Computed values

Within PW91, a (100)-oriented surface of orthorhombic Cu$_{3}$BrI$_{2}$ in No. 44 (slab thickness = 8.5 Å) (remark: doubtful: it includes the strain energy of another functional's geometry) is found to have a surface formation energy of 0.12 J/m^2.
Within PET-MAD-S 1.6 (machine-learned potential), monoclinic VSbO$_{5}$ in No. 6 is found to have an atomic volume of 12.6 Å³ per atom.